Simulation summary

ωB97M-V (Psi4, def2-TZVPD) run on insertion of Al(OH) into the H3Si–F bond finished: binding energy of the complex = 11.81 kJ/mol, insertion barrier = 64.10 kJ/mol, reaction energy = -114.28 kJ/mol